Calculated properties

| Compound | Symmetry | Case | Theory | Surface energy [J/m2] |
|---|---|---|---|---|
| MgTi6Ru7 | R-3 | (01-12) surface | r2SCAN meta-GGA | 2.9 |
| Ta2CSe | P-3m1 | (0001) surface | r2SCAN meta-GGA | 0.0 |
| chalcopyrite MgGeP2(103) | - | - | r2SCAN meta-GGA | 0.9 |
| tetragonal BaPtAu2Ga4(101) | P4/mmm, #123 | - | DFT (PBEsol) | 0.9 |
| tetragonal ordered In0.5Al0.5Sb(116) | I-42d, #122 | - | r2SCAN meta-GGA | 0.6 |
| tetragonal ZnTa2O6(103) | P42/mnm, #136 | - | r2SCAN meta-GGA | 1.2 |
| tetragonal NiSi3P4(103) | I-42m, #121 | spin polarization neglected | r2SCAN meta-GGA | 1.0 |
| tetragonal BaPd2Si2(001) | P4/mmm, #123 | - | r2SCAN meta-GGA | 0.9 |
| trigonal TaFeIr2Al2(0001) | P-3m1, #164 | - | r2SCAN meta-GGA | 1.8 |
| Nb3Co3CuInSn2 | Imm2 | (110) surface, no spin | r2SCAN meta-GGA | 2.0 |
| tetragonal VRe4B3(102) | I4/mcm, #140 | - | r2SCAN meta-GGA | 2.8 |
| rhombohedral TiFeCoSi(01-15) | R-3m, #166 | - | r2SCAN meta-GGA | 2.5 |
| ZrOS | P213 | (221) surface | r2SCAN meta-GGA | 0.9 |
| hexagonal TaMoC2(20-21) | P63/mmc, #194 | - | r2SCAN meta-GGA | 2.5 |
| orthorhombic NiIr(010) | Pnma, #62 | - | r2SCAN meta-GGA | 2.2 |
| tetragonal Zn4Sb2Te3(101) | I41/amd, #141 | - | r2SCAN+rVV10 | 0.5 |